First-principles data

molybdenum trioxide (MoO3) [Pna21], wavelength: 193 by hybrid DFT (HSE06) → refractive index at 193 nm on HSE06's bands 1.77, birefringence at 193 nm on HSE06's bands 0.904
PbGeTe2 [Pm] by HSE06 with spin-orbit coupling → excess of the least direct gap over the band gap with spin-orbit coupling in HSE06 0.30 eV, valley splitting of the valence edge in HSE06 0.000 meV, share of Rashba's pattern in the conduction edge's spins in HSE06 41 %
Sn4S5 [I4/m], (301) facet by r2SCAN+rVV10 → work function 4.6 eV
Mg3Al4C4S [R-3m] by DFT (r2SCAN) → volume 12 Å³ per atom
YScTi [P63/mmc] by DFT (r2SCAN) → bulk modulus 52 GPa
Gd2Ni2O7 [Fd-3m] by DFT (r2SCAN) → volume 11 Å³ per atom
KNbO2 [P-6m2] by hybrid DFT (HSE06) → calculated least direct gap 2.31 eV, calculated band gap with spin-orbit coupling 1.81 eV
Al4SnTe4 [Pa-3] by HSEsol → formation energy -0.4 eV per atom
CaAg2S2 [P-3m1], (01-11) facet by DFT (r2SCAN) → ionization energy 5.0 eV
CuZn2GaTe4 [I-4] by DFT (r2SCAN) → magnetic moment 0.0 μB per atom
Ga2Ti6O13 [C2/m] by r2SCAN with independent particles and HSE06's gap, where absorption reaches 1 per μm (remark: by direct transitions alone, 0.13 eV above the indirect gap) → photon energy at which absorption reaches 1 per μm 2.85 eV
GdScO3 [Pnma] by DFT (r2SCAN) → magnetic moment 0.0 μB per atom
Hg2Sn [P-3m1] by r2SCAN+rVV10 → density 11.58 g/cm³, energy above competing phases 97 meV/atom, cohesive energy 1.55 eV/atom, states at Fermi level 0.39 per eV per atom
TiW2Re [F-43m] by DFT (r2SCAN) → formation energy -0.2 eV per atom
Ni2TiO4 [Fd-3m], temperature: 300 by r2SCAN+U → share of the heat-carrying phonons' scattering that is by four-phonon collisions at 300 K by the Boltzmann equation in r2SCAN+U 4.1 %, free path beyond which half of the heat is carried at 300 K by the Boltzmann equation in r2SCAN+U 144.8 nm
Hf3Se4 [P63/mmc] by r2SCAN+rVV10 → density 9.48 g/cm³, energy above competing phases 114 meV/atom, cohesive energy 5.74 eV/atom, states at Fermi level 0.69 per eV per atom
SnIrO4 [Cmmm] by DFT (r2SCAN) → formation energy -1.3 eV per atom
K2CuVSe2S2 [P-1], temperature: 300 by DFT (r2SCAN) → lattice thermal conductivity in its best direction at 300 K by the Boltzmann equation in r2SCAN 1.03 W/(m K), mean lattice thermal conductivity with one isotope of each element at 300 K by the Boltzmann equation in r2SCAN 0.60 W/(m K), share of the heat-carrying phonons' scattering that is by four-phonon collisions at 300 K by the Boltzmann equation in r2SCAN 15.0 %, free path beyond which half of the heat is carried at 300 K by the Boltzmann equation in r2SCAN 10.3 nm, lattice thermal conductivity along a at 300 K by the Boltzmann equation in r2SCAN 1.03 W/(m K), lattice thermal conductivity along b at 300 K by the Boltzmann equation in r2SCAN 0.51 W/(m K)
CaPb4Se5 [P4/nmm] by r2SCAN+rVV10 → shear modulus 31 GPa, Young's modulus 78 GPa
Pt4TeSe4 [P-3m1] by vdW-DF3-opt2 → magnetic moment 0.0 μB per atom
Dy4Mg2ZrGeO12 [P-1] by r2SCAN+rVV10 → density 7.64 g/cm³, energy above competing phases 22 meV/atom
Be3CoS4 [P-43m] by DFT (r2SCAN) → formation energy -1.0 eV per atom
BaSrZr2SeS5 [P21/m] by r2SCANh → formation energy -2.1 eV per atom
LiZnAlS3 [Cc] by DFT (r2SCAN) → static dielectric constant 7